Simulation summary

Formula & Space group & System & Method & Remark & Formation energy [eV] \\
\hline
MgPb3Se2Te2 & R3m & neutral Pb-on-Te antisite (next to 6 Pb), 32-atom cell, from the pure elements & PBEsol & - & 2.35 \\
Al3C3Hf4Nb2 & C2/c, #15 & neutral interstitial C, 24-site supercell, all Δμ = 0 relative to the elemental phases & MACE-MPA-0 (machine-learned potential) & doubtful: the cell, or its vacuum, may be too small for this result & 0.72 \\
ordered Sn0.0625Si0.4375Ge0.5 & Amm2, #38 & neutral Sn-on-Si antisite defect (site 2 of 4), 32-site supercell, all Δμ = 0 relative to the elemental phases & HSE06 & doubtful: it includes the strain energy of another functional's geometry & 0.34 \\
MgRh2Ga4 & P42/mnm & neutral Rh vacancy, 28-atom cell, from the pure elements & PET-OMat-S (machine-learned potential) & - & 2.14 \\
Ca3Cu7Ga2 & C2/m, #12 & neutral Cu vacancy (7-fold site), 36-site supercell, all Δμ = 0 relative to the elemental phases & r²SCAN+rVV10 & - & 0.92 \\
ordered AlP0.6As0.4 & C2, #5 & neutral P vacancy (site 2 of 2), 30-site supercell, all Δμ = 0 relative to the elemental phases & HSE06 & - & 4.57 \\
BaSe4SrTi & P21/m, #11 & neutral Ti vacancy, 28-site supercell, all Δμ = 0 relative to the elemental phases & r²SCAN+D3(BJ)-ATM+SOC & doubtful: it includes the strain energy of another functional's geometry & 6.02 \\
F6Fr2Nb & P-3m1, #164 & neutral interstitial Fr, 27-site supercell, all Δμ = 0 relative to the elemental phases & rMS-RPBEl & doubtful: it includes the strain energy of another functional's geometry & 3.75 \\
GaNi2Y & P63/mmc, #194 & neutral interstitial C atom, 32-site supercell, all Δμ = 0 relative to the elemental phases & r²SCAN & - & 0.51 \\
Mg8YZn4 & C2/m, #12 & neutral Mg vacancy (site 2 of 4), 52-site supercell, all Δμ = 0 relative to the elemental phases & r²SCAN & doubtful & 1.16 \\
Y3Fe4Si4 & I-43m & neutral Y vacancy, 33-atom cell, from the pure elements & r²SCAN & - & 3.43 \\
In4Ga3P6As & Imm2 & neutral P vacancy (site 3 of 6), 28-atom cell, from the pure elements & r²SCAN & - & 2.72 \\